HSE run on Al15Ti8O40As [Pm] finished: calculated band gap = 2.72 eV
r²SCAN run on Nb3Ni6Al2 [Im-3m] finished: magnetic moment = 0.00 μB per atom